Simulation summary

low-density non-crystalline InGaZnO4 (mass density 5.53 g/cm³), Ga atom (bonded to 4 O; 3.51 Å from the defect) at an O vacancy (charge +2; the missing O was bonded to 1 In and 2 Ga; nearest metals In at 2.3 Å, Ga at 2.5 Å, Zn at 2.9 Å, Ga at 3.1 Å and Ga at 3.5 Å)
functional: DFT-r2SCAN
remark: not checked against measurements; a learned potential made the glass; without the cell's charged background, about 0.2 eV higher per unit of positive charge; with the core hole its sign may differ
initial-state Ga 1s binding energy relative to the average for gallium in the defect-free film: -0.31 eV
initial-state chemical shift of the Ga 1s XPS binding energy from the same atom's defect-free value: -0.01 eV